According to PBEsol, Mn2 Nb2 Sc1 Ta1 (space group Imm2, orthorhombic) (-3% biaxial strain parallel to (001), zero out-of-plane strain) has a density of states within about 0.2 eV of the Fermi level of 0.689 states/eV per atom, an energy relative to the unstrained cell of 39.22 meV/atom and a mean in-plane stress, positive in tension of -13.65 GPa.
At the r2SCAN level, NbRuO4 (space group Cmmm) (remark: doubtful: the average over energy may be far from the value at the Fermi level itself, and can even change the other way) shows a density of states within about 0.2 eV of the Fermi level of 0.586 states/eV per atom.
According to PBEsol, Ir5 Ni1 Ta2 Ti2 (space group P4mm, tetragonal) has a density of states within about 0.2 eV of the Fermi level of 0.905 states/eV per atom.
At the rev-vdW-DF2 level, Cr1 N1 Nb1 (space group P4/nmm, tetragonal) (biaxial ε∥ = -0.5%, (001) plane) shows a density of states within about 0.2 eV of the Fermi level of 0.388 states/eV per atom, an energy relative to the unstrained cell of 1.228 meV/atom and a mean in-plane stress, positive in tension of -3.590 GPa.
According to PBEsol, Ge1 Pd2 Si1 (space group Pmn2_1, orthorhombic) (+2% biaxial strain parallel to (100), zero out-of-plane strain) has a density of states within about 0.2 eV of the Fermi level of 0.271 states/eV per atom, an energy relative to the unstrained cell of 10.94 meV/atom and a mean in-plane stress, positive in tension of 5.881 GPa.
According to r2SCAN+rVV10, L12 SnPt3 has a density of states within about 0.2 eV of the Fermi level of 0.278 states/eV per atom and a mean Fermi velocity of 3.259 10⁵ m/s.
According to PBE, breithauptite (NiSb) has a density of states within about 0.2 eV of the Fermi level of 0.514 states/eV per atom and a mean Fermi velocity of 6.567 10⁵ m/s.
According to PBEsol, RuMo4 (space group I4/mmm) (at 1.5 GPa) has a density of states within about 0.2 eV of the Fermi level of 0.850 states/eV per atom.
According to PBE+SOC, Cu1 Nb1 (space group R-3m, rhombohedral) (lattice parameters set to MoCu values) has a density of states within about 0.2 eV of the Fermi level of 0.768 states/eV per atom and a mean Fermi velocity of 5.747 10⁵ m/s.
At the revPBE+SOC level, simple cubic Bi (space group Pm-3m) shows a density of states within about 0.2 eV of the Fermi level of 0.581 states/eV per atom and a mean Fermi velocity of 12.71 10⁵ m/s.
At the PBE+D3(BJ) level, SnSeTe (space group P3m1) (on the lattice of PtSeTe) shows a density of states within about 0.2 eV of the Fermi level of 0.375 states/eV per atom and a mean Fermi velocity of 9.744 10⁵ m/s.
According to PW91, B1 HfC (under 20 GPa) has a density of states within about 0.2 eV of the Fermi level of 0.138 states/eV per atom, a Drude plasma energy (mean over directions) of 3.529 eV and a resistivity times mean free path, ρλ (mean over directions) of 28.00 10⁻¹⁶ Ω m².
At the vdW-DF2 level, Au1 Co2 Fe1 Ni4 (space group Pmm2, orthorhombic) (lattice parameters set to FeCo2Ni4Cu values) shows a density of states within about 0.2 eV of the Fermi level of 0.886 states/eV per atom, a spin polarisation near the Fermi level of -67.50 % and a largest spin moment on one atom of 2.551 μB.
At the r2SCAN level, Cu2MgSnS4 (space group P-3m1) shows a density of states within about 0.2 eV of the Fermi level of 0.613 states/eV per atom.
At the SCAN level, alpha-MoSi2 shows a density of states within about 0.2 eV of the Fermi level of 0.063 states/eV per atom and an energy relative to the P6222 structure of -36.82 meV/atom.
At the vdW-DF2 level, V2Se2Te (space group R3m) shows a density of states within about 0.2 eV of the Fermi level of 1.208 states/eV per atom, a spin polarisation near the Fermi level of 94.82 % and a largest spin moment on one atom of 2.287 μB.